Within WC, ordered Mg<sub>0.25</sub>Cd<sub>0.5</sub>Zn<sub>0.25</sub>S(11-20) (#160) (6.0 Å film) is found to have an electron affinity of 3.6 eV.

Within PBEsol, Sn2SeTe (I41/amd) (remark: doubtful: two programs disagree under PBEsol) is found to have an extinction coefficient at 589 nm of 5.542.

MgIn<sub>6</sub>Sn<sub>2</sub> (#164) was studied in r2SCAN (remark: doubtful), where its density of states within about 0.2 eV of the Fermi level equals 0.334 states/eV per atom.

The (110) surface of KSrRhH6 (F-43m) (5.4 Å film) was studied in r2SCAN+D3(BJ)-ATM, where its ionization potential equals 5.0 eV.

Pt<sub>3</sub>AgCu<sub>8</sub>(001) (#12) (12.8 Å film) was studied in vdW-DF2 (remark: doubtful: it includes the strain energy of another functional's geometry), where its surface energy equals 0.9 J/m².

NbIrCu<sub>4</sub> (#216) was studied in r2SCAN, where its density of states within about 0.4 eV of the Fermi level equals 0.322 states/eV per atom.

Within PBEsol, Rh<sub>2</sub>Pd<sub>13</sub>(100) (#2) (9.0 Å film) is found to have a density of states within about 0.2 eV of the Fermi level of 1.935 states/eV per atom, a spin polarisation near the Fermi level of -3.27 % and a largest spin moment on one atom of 0.491 μB.

A (100) film of Co3PtNi2 (about 11 Å thick (on the ordered crystal's own axes), with Pd for the outermost Ni) was studied in HSE06 (remark: doubtful: the cells may be in different spin or electronic states, so their differences needn't come from the stated change), where its density of states within about 0.2 eV of the Fermi level equals 0.258 states/eV per atom, its spin polarisation near the Fermi level equals -3.18 % and its largest spin moment on one atom equals 2.291 μB.

A neutral Ir-site vacancy (site 1 of 3) in Ir<sub>3</sub>PtGe<sub>4</sub> (#6) (32-atom cell, from the pure elements) was studied in SevenNet-l3i5 (machine-learned potential), where its formation energy equals 0.5 eV.

NaIBr2 (P63/mmc) was studied in r2SCAN, where its mean electron effective mass equals 0.44 electron masses.

Within HSE06, PtBi<sub>2</sub>Se(11-20) (#166) (7.9 Å film) is found to have a calculated band gap of 0.0 eV.

Within optPBE-vdW, ordered Ga<sub>0.6</sub>Al<sub>0.4</sub>P<sub>0.6</sub>Sb<sub>0.4</sub>(11-20) (#160) (8.1 Å film) is found to have a calculated smallest direct gap of 1.283 eV.

BaSrSi (#62) was studied in MACE-MPA-0 (machine-learned potential), where its volume equals 35 Å³ per atom.

Within HSE06+D3(BJ), a free-standing 2D crystal of Sn<sub>4</sub>PtS<sub>10</sub> (#12) (1 layer) is found to have an ionization potential of 7.1 eV.

Within HISS+SOC, Cs<sub>2</sub>Cd<sub>2</sub>OSe<sub>2</sub>(010) (#12) (10.8 Å film) is found to have an electron affinity of 2.3 eV.

Within optB86b-vdW, a sheet of HfSn2S4Se2 (C2/m) (3 layers) is found to have a hole mass (harmonic mean over directions) of 0.228 m_e.